Computed values

| Formula | Symmetry | System | Theory | Remark | Result |
|---|---|---|---|---|---|
| Q³ α-cristobalite SiO2(101) surface (4.9 SiOH nm⁻²) | - | band of the O-H stretch of weakly hydrogen-bonded OH bonded to Si (the lower in wavenumber of 2 such; one mode per cell) at the reacting site after the step O-SiMe3* + MoO2Cl2 → O-MoO2Cl* + SiMe3Cl (earlier: SiMe3(NMe2) binds at O-H and loses NMe2 as HNMe2), cell area 1.6 nm² | r²SCAN+rVV10 | such values missed their lab check in r2SCAN+rVV10; the product may have lower forms | harmonic frequency 3740 cm^-1; ν̃_harm with H replaced by ²H 2724 cm^-1 |
| α-Al2O3 | R-3c | Y on Al's site next to Zn on Al's site, charge +1, spin 1, about C1 symmetry, nucleus: Y with 8 O at 2.07 to 3.03 Å, part of the defect, 3.09 Å from the atom with the most spin | PBEsol on HSE06 geometries | - | Voronoi atomic spin population ρ 0.012 electrons |
| otherwise hydrogen-covered AlN(0001) surface | - | reaction AlCl3(g) + NH2* → NH(AlCl2)* + HCl(g) (exchange with a surface group; the two bonds swap partners) at a surface Al atom, H-covered to 0.75 monolayer, next to an H-covered Al, 1.00 nm² periodic surface cell | r²SCAN+rVV10 | the surface rearranged as it relaxed | ZPE(separated products) − ZPE(separated reactants) -0.16 eV |
| diamond cubic elemental silicon | Fd-3m, no. 227 | F–Au defect pair (F(i)–Au(Si)), charge-state-specific ground-state geometry | DFT (r2SCAN) | the spin is unsure | relaxation volume of the defect with charge 0 16.1 Å³; lowest (most negative or least positive) strain derivative of the formation energy among defect orientations, (001) biaxial tension, q = 0 -127 meV/%; (dE_f/dε_∥)_max over orientations, (001) biaxial strain, tension positive, q = 0 -116 meV/%; rate of change of the formation energy with uniaxial-stress tensile strain along [110], q = 0, lowest value over orientations -112 meV/%; strain derivative of the defect formation energy for uniaxial stress along [110] (tensile strain positive), charge state 0, maximum over defect orientations -9 meV/% |
| H/Ge(001)-(2×1), H-covered everywhere but the reaction site | - | reaction SiH2Cl* + H* → SiH2* + HCl(g) (elimination from an adsorbed fragment; the group's Cl leaves with the other site's H) at the two atoms of one dimer (Ge-SiH2Cl and Ge-H), 2.56 nm² surface cell | transition-state theory on r²SCAN+rVV10 | not checked against measurements; a lower path may exist | log10 k (s⁻¹) for barrier crossing from the initial state of the path, 300 °C -10.1; log10 k (s⁻¹) for barrier crossing from the initial state of the path, 400 °C -6.6; log10 k (s⁻¹) for barrier crossing from the initial state of the path, 500 °C -4.0 |
| otherwise bare Si(001)-(2×1) with one C atom immediately beneath the site | - | reaction BH2* → BH* + H* (decomposition of an adsorbed fragment; the group's H moves to a surface Si atom that is three or more bonds from its site, and its B atom bonds to a surface Si atom that is two bonds from its site) at the two atoms of one dimer (Si-BH2 and Si-H), 2.36 nm² surface cell | HSE06-D3(BJ)//r²SCAN+rVV10 | r2SCAN+rVV10 missed its lab check on barriers; may be too high, as neighbouring dimers tilt alike at a saddle; the surface rearranged as it relaxed | activation barrier 0.93 eV |
| hydroxylated (001) surface of monoclinic HfO2 with 7.6 bridging OH groups per nm² | - | band of the bend of OH bonded to two Hf (the highest in wavenumber of 3 such; 4 modes per cell), cell area 1.1 nm² | r²SCAN+rVV10 | not checked against measurements | out-of-plane IR intensity per cell 4.1 km/mol |
| amorphous In-Zn oxide (In:Zn = 1:1) | - | O atom (bonded to 4 In; 3.22 Å from the defect) at an O vacancy with one H 3.4 Å away (charge -1; as H on metal; the missing O was bonded to 3 In and 1 Zn; the metals nearest to the vacant site are Zn at 1.6 Å, In at 1.9 Å, In at 1.9 Å, In at 2.8 Å and In at 3.4 Å) | HSE06 on r²SCAN geometries | such values missed their lab check; a learned potential made the glass; it may ionize in a larger cell; metals trap two of the electrons, and in HSE06 such forms are almost never as stable as charge +1 | ¹⁷O QCC (C_Q) 1.01 MHz |
| a-InZnO (In:Zn = 1:5) | - | Zn atom (bonded to 4 O; 2.69 Å from the defect) at an O vacancy (charge 0; the missing O was bonded to 1 In and 3 Zn; nearest metals In at 2.1 Å, Zn at 2.2 Å, Zn at 2.5 Å, Zn at 2.7 Å and Zn at 3.1 Å) | DFT (r2SCAN) | such values missed their lab check; a learned potential made the glass; it may ionize in a larger cell | zinc-67 quadrupolar coupling C_Q -35.1 MHz; ηQ 0.76 |
| reaction Rh(acac)(cod)(g) + BH3(g) → Rh(s) + BH2OC(CH3)(CHC(CH3)(O))(g) + 19/20 CHCCHCHCCH(g) + 23/10 CH4(g) | - | acac: acetylacetonate, cod: 1,5-cyclooctadiene | RPBE//rev-vdW-DF2 | this method missed its lab check, putting depositions too far uphill | electronic energy change of the reaction, ΔE 0.17 eV; thermodynamic driving force as ΔG of reaction at 200 °C, each gas at 1 bar -2.09 eV; thermodynamic driving force as ΔG of reaction at 300 °C, each gas at 1 bar -2.53 eV; thermodynamic driving force as ΔG of reaction at 400 °C, each gas at 1 bar -2.96 eV |
| V_O filled by one H in amorphous In-Hf-O, In:Hf = 5:1 | - | site-averaged, Fermi level at the conduction band minimum (n-type limit), ½O2 and ½H2 references | hybrid DFT (HSE06) | a learned potential made the glass; not checked against measurements | charged-state formation energy (q = +1) 3.00 eV |
| CH3NCH(ads) → CH3N(ads) + CH(ads) on Ni2Al3(10-11) with Al termination | - | - | r²SCAN+rVV10//rev-vdW-DF2 | not checked against measurements | reaction energy at infinite separation of the adsorbed species -1.31 eV |
| disilicon dinitride oxide (Si2N2O) | - | recoil event initiated on the silicon sublattice, sinoite-type, a > b > c, 3 N + 1 O coordinated site, 200 atoms, T = 0 K, PKA direction [-1 -0.34 0.94], 36° off the closest bond, passing 0.9 Å from the N atom 3.8 Å ahead, one run with a 32.6 eV recoil | r²SCAN molecular dynamics | - | PKA displacement at t = 37.44 fs 3.32 Å; PKA displacement at t = 56.47 fs 4.07 Å; PKA displacement at t = 81.71 fs 4.50 Å; PKA displacement at t = 124.68 fs 5.10 Å; PKA displacement at t = 185.62 fs 5.71 Å; PKA displacement at t = 276.77 fs 5.35 Å |
| hafnium zirconate (HfZrO4) | Pc, no. 7 | N–Ga defect pair (N(O)–Ga(Hf)), polar orthorhombic phase, Hf and Zr in alternate (001) planes, charge +3, at a 3-fold site of O, C1 symmetry, local vibrational mode: the 2nd highest of 2 found about its light atoms, an asymmetric O-N-O stretch | DFT (r2SCAN) | its lab check passed, but had no case like this; further local modes may be missing | change in harmonic vibrational frequency on ¹⁵N labelling of the ¹⁴N atom of the defect -20.2 cm^-1; harmonic isotopic shift on replacing ¹⁶O with ¹⁸O at a site 1.36 Å from the defect's N -14.4 cm^-1 |
| the reaction Ir(cod)(Cp)* → Ir(Cp)* + cod* on Ir(111) precovered with 1.2 (Cp) per nm² | - | 1.61 nm² cell, cod: 1,5-cyclooctadiene | RPBE//rev-vdW-DF2 | a stray imaginary mode, so a lower structure may lie near; DFT didn't follow the whole path | energy of the activated complex relative to the reactant in the gas phase 3.35 eV |
| non-crystalline In–Ga–Zn oxide with [In]:[Ga]:[Zn] = 1:2:1 | - | Ga atom (bonded to 4 O; 2.37 Å from the defect) at interstitial H (charge -1; as a hydroxyl; nearest metals Ga at 2.4 Å, Zn at 2.6 Å, In at 3.0 Å, Ga at 3.1 Å and Ga at 3.5 Å) | LAK on r²SCAN geometries | such values missed their lab check; a learned potential made the glass; it may ionize in a larger cell; metals trap two of the electrons, and in HSE06 such forms are almost never as stable as charge +1 | ⁷¹Ga quadrupole coupling C_Q (eQV_zz/h) -13.4 MHz |